Computed values

r2SCAN run on monoclinic HfO2(010) with tungsten(110) top and bottom electrodes, O atom (bonded to 1 Si at 1.86 Å and 3 W at 2.09 to 2.31 Å; bonded to the added Si; 1.4 Å outside the electrode's outer plane) at Si on Hf's site (2.8 Å into the monoclinic HfO2(010) from the electrode's outer plane) in a stack (remark: one small model of the interface; includes a wider rearrangement of the stack; atoms move off their sites) finished: Bader charge of O (ground state) = -1.38 e
r2SCAN run on cubic yttrium sesquioxide in Ia-3, Ge-for-Y substitution paired with a Si-for-Y substitution, charge +2, on the Y site with 6 O at 2.25 to 2.33 Å, atom: O with 1 Ge at 1.78 Å and 2 Y at 2.36 to 2.39 Å, 1.8 Å from the defect finished: Bader charge of O (ground state) = -1.36 e, change in the Bader charge of O (from the perfect crystal) = 0.11 e
r2SCAN run on monoclinic hafnium(IV) oxide, Ca-for-Hf substitution paired with a Si-for-Hf substitution, charge -2 finished: Bader charge of O (one atom 1.3 Å from the defect's centre) = -1.49 e, Bader charge of O (one atom 1.4 Å from the defect's centre) = -1.49 e, Bader charge of O (one atom 2.4 Å from the defect's centre) = -1.49 e, Bader charge of O (one atom 2.6 Å from the defect's centre) = -1.34 e, Bader charge of O (one atom 2.7 Å from the defect's centre) = -1.29 e, Bader charge of O (one atom 3.0 Å from the defect's centre, the lower in value of 2 sorts there) = -1.51 e
r2SCAN run on baddeleyite (zirconium(IV) oxide), Ge-for-Zr substitution paired with a Nb-for-Zr substitution, charge -1 finished: Bader charge of O (one atom 1.1 Å from the defect's centre) = -1.24 e, Bader charge of O (one atom 2.0 Å from the defect's centre) = -1.26 e, Bader charge of O (one atom 2.3 Å from the defect's centre) = -1.30 e, Bader charge of O (one atom 2.5 Å from the defect's centre) = -1.30 e, Bader charge of O (one atom 2.9 Å from the defect's centre) = -1.34 e, Bader charge of Zr (one atom 2.9 Å from the defect's centre) = 2.66 e
r2SCAN run on rock-salt magnesium monoxide, Au-for-Mg substitution, charge -1, atom: O with 5 Mg at 1.93 to 2.11 Å and 1 Au at 2.35 Å, 2.3 Å from the defect finished: Bader charge of O (ground state) = -1.56 e, change in the Bader charge of O (from the perfect crystal) = 0.11 e
r2SCAN run on ordered Hf0.5Zr0.5O2 in Pc, Ga-for-Hf substitution paired with a La-for-Hf substitution, polar orthorhombic phase, Hf and Zr in alternate (001) planes, charge -2 finished: Bader charge of O (one atom 1.2 Å from the defect's centre) = -1.31 e, Bader charge of O (one atom 1.8 Å from the defect's centre) = -1.35 e, Bader charge of O (one atom 2.3 Å from the defect's centre) = -1.33 e, Bader charge of O (mean over 2 atoms 2.8 Å from the defect's centre) = -1.33 e, Bader charge of O (one atom 2.9 Å from the defect's centre) = -1.34 e, Bader charge of O (one atom 3.0 Å from the defect's centre) = -1.34 e
r²SCAN on r²SCAN+rVV10 geometries run on hydroxylated α-Al2O3(0001), with 15.3 bridging OH per nm², O atom (in a molecule with no bond to the surface; bonded to C; accepting 2 H bonds from O) of intact adsorbed butanal, coverage 0.73 per nm² (remark: less sure, as electrons probably drifted into a level that the hole pulls down) finished: Bader charge of O (with the core hole, counting its charge) = -0.70 e, adsorbate's gain of Bader electrons with the core hole (which overstates the charge transfer) = 0.29
r2SCAN run on bixbyite In2O3 in Ia-3, Ga on In's site next to W on In's site, charge +3, on the In site with 6 O at 2.13 to 2.23 Å finished: Bader charge of O (one atom 1.1 Å from the defect's centre) = -1.27 e, Bader charge of O (one atom 1.5 Å from the defect's centre) = -1.15 e, Bader charge of O (one atom 2.4 Å from the defect's centre) = -1.28 e, Bader charge of O (one atom 2.6 Å from the defect's centre) = -1.27 e, Bader charge of O (one atom 2.8 Å from the defect's centre, the lower in value of 2 sorts there) = -1.27 e, Bader charge of O (one atom 2.8 Å from the defect's centre, the higher in value of 2 sorts there) = -1.19 e
r²SCAN on r²SCAN+rVV10 geometries run on OH/H-terminated Ge(100)-(2×1) (one of each per dimer, all OH on the same side of the dimer row), O atom (in O2; bonded to O, and to Ge of the surface; one of 2 alike) of reacted O3 (split into O (on Ge) and O2 (on Ge)), coverage 0.78 per nm² (remark: other products may be lower) finished: Bader charge of O (ground state) = -0.64 e, range of the initial-state O 1s shifts over the like atoms (highest less lowest) = 0.13 eV